Computed values

KCoCrF6 (space group P-1) by r2SCAN+U shifted to the HSE06 gap -> refractive index in the long-wavelength limit 1.47, optical permittivity ε_opt 2.16, index of refraction n for 589 nm light 1.48, Δn (long-wavelength limit) 0.024, birefringence at 589 nm 0.025, ν_d 51
Dy3(SeO3)4F (space group P63mc) by r²SCAN -> m_h (∥ ab) 2.2 m₀, hole effective mass along [001] 4.0 m₀
Fe3Ni2 (space group R-3m) by r²SCAN -> mean atomic volume 11.4 Å3/atom
BiCoS2 (space group R-3m) by r²SCAN -> mean atomic volume 19.8 Å3/atom
C11H18N2O3S2 (space group P-1) by r2SCAN+rVV10 -> calculated band gap E_g 3.26 eV
AgSc5Te8 (space group F-43m) by r2SCAN+rVV10 -> linear pressure coefficient of E_g -33.8 meV/GPa, calculated slope of E_g versus the natural logarithm of volume 1.75 eV, calculated logarithmic volume derivative of the minimum direct bandgap 1.75 eV, B 51.7 GPa
YPtAu2 (space group I-4m2) by r²SCAN -> ω_p 4.89 eV, root mean square (RMS) electron velocity on the Fermi surface 8.06 ×10⁵ m/s, ρ_0 × λ 17.3 ×10⁻¹⁶ Ω m², minimum plasma frequency 4.87 eV, max. plasma freq. 4.93 eV, resistivity–mean free path product along the best axis 16.2 ×10⁻¹⁶ Ω m²
B4O5F2 (space group C2/m) by r2SCAN+rVV10 -> ΔE(VB1–VB2) 0.41 eV
ScNiZn (space group Cmcm) by r²SCAN -> shear modulus 52.3 GPa, Young's modulus (Y) 136 GPa, Poisson's ratio 0.30, density ρ 6.13 g cm⁻³, B 115 GPa, universal anisotropy index (5G_V/G_R + K_V/K_R − 6) 0.37
ScPtGe (space group P-62m) by r²SCAN -> 3d-projected local density of states at the Fermi level per eV per scandium atom 0.35, 5d-projected local density of states at the Fermi level per eV per platinum atom 0.14, 4s-projected local density of states at the Fermi level per eV per germanium atom 0.025, 4p-projected local density of states at the Fermi level per eV per germanium atom 0.15
Tl3Ce2ZrSe6 (space group C2/m) by r2SCAN+rVV10 -> mean atomic volume 29.1 Å3/atom
Zn3InAlO6 (space group R3m) by r2SCAN shifted to the HSE06 gap -> ordinary refractive index at 589 nm 1.92, n (E ∥ c, λ = 589 nm) 1.91
BaMg2PdZn (space group P4/mmm) by r²SCAN -> ⟨q_Bader⟩(Ba) 1.04 e, ⟨q_Bader⟩(Mg) 1.15 e, ⟨q_Bader⟩(Pd) -3.09 e, ⟨q_Bader⟩(Zn) -0.25 e
Na2CaUF8 (space group I-4m2) by r2SCAN+U shifted to the HSE06 gap -> ordinary refractive index at 589 nm 1.49, n (E ∥ c, λ = 589 nm) 1.50
C14H22CoN4O12 (space group P-1) by r2SCAN+rVV10 -> N 2p orbital occupancy per atom 3.5, barycentre of the filled part of the N 2p band referenced to the valence band edge E_v -5.99 eV, H 1s orbital occupancy per atom 0.5, barycentre of the filled part of the H 1s band referenced to the valence band edge E_v -6.66 eV, Co 3d orbital occupancy per atom 7.2, barycentre of the filled part of the Co 3d band referenced to the valence band edge E_v -1.71 eV
Sr2RhAu3Ge4 (space group P-4m2) by r²SCAN -> ω_p 4.77 eV, root mean square (RMS) electron velocity on the Fermi surface 6.22 ×10⁵ m/s, ρ_0 × λ 14.3 ×10⁻¹⁶ Ω m², minimum plasma frequency 2.90 eV, max. plasma freq. 5.47 eV, resistivity–mean free path product along the best axis 10.6 ×10⁻¹⁶ Ω m²
Ag2P2O7 (space group C2/c) by r²SCAN -> stiffness matrix element C11 134 GPa, stiffness matrix element C12 26.4 GPa, stiffness matrix element C13 39.1 GPa, stiffness matrix element C22 40.1 GPa, stiffness matrix element C23 34.1 GPa, stiffness matrix element C33 72.0 GPa
C24H28N2O6 (space group P-1) by r2SCAN+rVV10 -> nitrogen electric field gradient (V_zz) -6.04 ×10²¹ V/m², (V_xx − V_yy)/V_zz at the N site 0.35, magnitude of the N quadrupole coupling constant 2.99 MHz, position of the highest-frequency peak in the nitrogen NQR spectrum 2.50 MHz
Y8AuTe4Se3 (space group R-3m) by r2SCAN+rVV10 -> DOS at E_F 0.52 per eV per atom
CaAgScSe3 (space group Cmcm) by HSE -> calculated band gap E_g 1.75 eV
Zr8C2N (space group C2/m) by r²SCAN -> ω_p 2.55 eV, root mean square (RMS) electron velocity on the Fermi surface 2.75 ×10⁵ m/s, ρ_0 × λ 22.3 ×10⁻¹⁶ Ω m², minimum plasma frequency 2.25 eV, max. plasma freq. 2.94 eV, resistivity–mean free path product along the best axis 17.7 ×10⁻¹⁶ Ω m²
C11H14N2OS (space group P-1) by r2SCAN+rVV10 -> Pugh ratio (K/G) 2.08, P-wave velocity V_P 3.67 km/s, speed of sound (transverse waves) 1.99 km/s, Debye-averaged speed of sound 2.22 km/s, T_Debye 317 K, minimum lattice thermal conductivity 0.98 W m-1 K-1
BaNiP2O7 (space group P-1) by r2SCAN+U -> ΔE to next VB (same spin) 0.00 eV
ScNi4P3 (space group P4/mmm) by r²SCAN -> wavelength of the reflectance dip 610 nm, reflectivity at the dip wavelength 43 %
BaNi3Ge2 (space group P63/mmc) by r²SCAN -> Ge 4p orbital occupancy per atom 3.4, barycentre of the filled part of the Ge 4p band referenced to the Fermi energy -3.23 eV
InCr(BO3)2 (space group R-3) by r2SCAN+SOC -> Cr orbital moment for magnetization along the c axis -0.025 μB, Cr orbital magnetic moment (spin quantization axis along a) -0.027 μB
Rb4Ce3PuSe8 (space group R-3m) by r2SCAN+rVV10 -> net spin moment 0.38 μ_B/atom
NaNbOBr4 (space group C2) by r2SCAN+rVV10 -> d_NN(Nb–O) 1.77 Å, d_NN(Nb–Br) 2.55 Å, d_NN(Na–Br) 3.13 Å
Sn2P3O10 (space group P21/m) by r²SCAN -> ⟨q_Bader⟩(Sn) 1.82 e, ⟨q_Bader⟩(P) 3.89 e, ⟨q_Bader⟩(O) -1.53 e
Rh2Be7 (space group Cmcm) by r²SCAN -> real part of the relative permittivity at 633 nm -3.9, imaginary permittivity ε″ at 633 nm 21
CdAtBr (space group P21/m) by r2SCAN+rVV10 -> d_NN(Cd–Br) 2.80 Å, d_NN(Cd–At) 3.02 Å
NiN2Se2 (space group C2/m) by r2SCAN+rVV10 shifted to the HSE06 gap -> refractive index for 589 nm light polarised parallel to the a-axis 2.42, n_b(589 nm) 2.40, RI (λ = 589 nm, ⊥ ab plane) 3.02